Calculated properties

reaction RuO(chd)* → Ru(chd)* + O* on Ru(10-15) precovered with 11.8 O per nm², 1.35 nm² cell, chd: 1,3-cyclohexadiene by harmonic transition-state theory on r2SCAN+rVV10//rev-vdW-DF2 (remark: the same calculation in rev-vdW-DF2 missed its lab check on clean surfaces' barriers; the layer rearranges into a higher form than its reference, and a lower one may exist; an adsorbed state may be short-lived; the search may have missed a lower arrangement of the layer; may be too fast, as any rise to the separated fragments isn't counted) => log10 of the forward rate constant in s⁻¹ (200 °C) 12.0, log10 of the forward rate constant in s⁻¹ (300 °C) 12.2, log10 of the forward rate constant in s⁻¹ (400 °C) 12.3
CHCHCCHCH(ads) → CHCHCCHC(ads) + H(ads) on the Rh(100) surface by harmonic transition-state theory on rev-vdW-DF2 (remark: this method missed its lab check on barriers) => log10 of the forward rate constant in s⁻¹ (200 °C) 3.8, log10 of the forward rate constant in s⁻¹ (300 °C) 5.5, log10 of the forward rate constant in s⁻¹ (400 °C) 6.7, log10 of the backward rate constant in s⁻¹ (300 °C, per site at unit coverages) 7.4
the reaction Ir(MeCp)(cod)* → Ir(cyclo[C(CH2)CHCHCHCH])(cod)* + H* on Ir(111) precovered with 5.6 NH per nm², 1.61 nm² cell, cod: 1,5-cyclooctadiene by harmonic transition-state theory on RPBE//rev-vdW-DF2 (remark: the layer has a lower arrangement that the search missed; the barrier may be too high, as the path starts above the reactants' lowest state; the search may have missed a lower arrangement of the layer; may be too fast, as any rise to the separated fragments isn't counted; the reactant is unbound in this method, so this means little) => log10 of the forward rate constant in s⁻¹ (200 °C) -0.9, log10 of the forward rate constant in s⁻¹ (300 °C) 1.5, log10 of the forward rate constant in s⁻¹ (400 °C) 3.2
CH$_3$CH(CH$_3$)OH(ads) → CH$_3$C(CH$_3$)OH(ads) + H(ads) on Mo(110) at a PF$_3$ precoverage of 3.6 nm⁻², slab cell with a surface area of 1.12 nm² by harmonic transition-state theory on optB88-vdW//rev-vdW-DF2 (remark: the same calculation in rev-vdW-DF2 missed its lab check on clean surfaces' barriers; may be too fast, as any rise to the separated fragments isn't counted) => log10 of the forward rate constant in s⁻¹ (200 °C) 2.2, log10 of the forward rate constant in s⁻¹ (300 °C) 4.0, log10 of the forward rate constant in s⁻¹ (400 °C) 5.2